When gaseous ReO⁻ (quintet, anion of: rhenium monoxide) is calculated with B2GP-PLYP-D3(BJ)//ωB97X-D3(BJ) (remark: the triplet is spin-contaminated, so the true gap may differ much), the electronic energy of the triplet relative to the quintet is 0.43 eV. When gaseous CoClBr2 (name: dibromochlorocobalt) is calculated with r2SCAN-D4//ωB97X-D3(BJ) (remark: the triplet is spin-contaminated, so the true gap may differ much), the electronic energy of the triplet relative to the quintet is 0.99 eV. When gaseous MnMe(CO)2 (name: dicarbonyl(methyl)manganese) is calculated with B2GP-PLYP-D3(BJ)//ωB97X-D3(BJ) (remark: the triplet is spin-contaminated, so the true gap may differ much; spin-contaminated), the electronic energy of the triplet relative to the quintet is 0.52 eV. When gaseous WCl(NH2) (name: amidochlorotungsten) is calculated with PBE0-D3(BJ)//ωB97X-D3(BJ) (remark: a ground state's spin is unsure), the electronic energy of the triplet relative to the quintet is 0.51 eV.